* trigonal Ag5Cu4 (P31m, #157), neutral silver vacancy (V_{Ag}) (next to 6 Ag and 6 Cu), 27-atom cell: DFT (r2SCAN) density of states within about 0.4 eV of the Fermi energy 0.275 states/eV per atom
* rhombohedral As2H3K3Na3P (R3, #146): PET-MAD-S 1.6 (machine-learned potential) polycrystalline transverse sound velocity 2.009 km s⁻¹, Debye temperature Θ_D from the average sound velocity 232.7 K
* monoclinic F7HK2Ti (P2_1/m, #11), oxygen substituting for fluorine (O_{F}) (site 2 of 5), 1 in 28: hybrid DFT (HSE06) a-axis length 6.168 Å, cell length b 6.030 Å, lattice parameter c 9.261 Å, average distance from the dopant site to its nearest neighbor 1.492 Å, change in cell volume per atom 0.377 %
* monoclinic Ag3O8PdSc3 (C2/m, #12): GW (G₀W₀@r²SCAN) calculated maximum gap around the Fermi energy 2.510 eV, calculated energy gap between occupied and unoccupied states 2.510 eV